First-principles data

Calculations on the Zr_{Y} defect in orthorhombic YF3 with HSE06 yield an E(1+/0) - E_VBM of 7.10 eV, an E_CBM - E(1+/0) of 3.16 eV, an E(2-/3-) - E_VBM of 9.90 eV and an E_CBM - E(2-/3-) of 0.35 eV.
Calculations on the S_{In} defect in monoclinic Bi1 In1 S3 (P21/m) (at the chemical potential limit most favorable to the defect) with r2SCAN+rVV10 with HSE06 band edges yield a formation energy ΔEf with the Fermi level at the center of the bandgap of 1.55 eV.
Calculations on the Sr_{Hf} defect in polar orthorhombic HfO2 (Pca21) with PBE0 yield an E(0/2-) - E_VBM of 1.57 eV.
With r2SCAN, we obtain for a (100)-oriented cubic In7 Pt3 surface (Im-3m) (top layer 2 In (out of PtIn4), then 2 In and, on the other side, top layer PtIn2 (out of PtIn4), then Pt4In4) a mean specific surface energy of 1.12 J m⁻² and a mean direction-averaged surface stress (tensile positive) of 0.8 N/m.
With r2SCAN, we obtain for LaNiO3 (Pnma) a heat of formation of -2.5 eV/atom.
With r2SCAN, we obtain for Fe and Si on each other's sites in ScFeSi (Pnma) (charge: 0) an energy cost of swapping two nearby atoms of 2.07 eV.
With r2SCAN with HSE06 band edges, we obtain for Co on Sn's site in Cu2CdSnS4 (Pmn21) a number of singly occupied orbitals in the 0 charge state of 3 and a number of singly occupied orbitals in the -1 charge state of 4.
Calculations on the Cr_{Cu} defect in monoclinic Cu2 Ge1 Hg1 S2 Se2 (C2) with r2SCAN with HSE06 band edges (remark: further charges may be stable) yield a number of singly occupied orbitals in the +1 charge state of 4.